We ran r2SCAN meta-GGA on Ba3FeMo2O9 (space group P4/mmm) (wavelength: 555, thickness: 200) and found that its CIELAB red–green component is -2, its b* is -22, its C* value in CIELAB colour space is 22, its solar absorptance α_s (flat surface) is 60 %, its T_vis (daylight, 200 nm thick film) is 33 % and its width of the hyperbolic energy window is 0.25 eV.
We ran r2SCAN meta-GGA on tetragonal BaAcH4 (space group P4/mmm) (wavelength: 633, thickness: 10) and found that its CIELAB red–green component is -20, its b* is -6, its C* value in CIELAB colour space is 21, its solar absorptance α_s (flat surface) is 61 %, its T_vis (daylight, 10 nm thick film) is 88 % and its width of the hyperbolic energy window is 0.00 eV.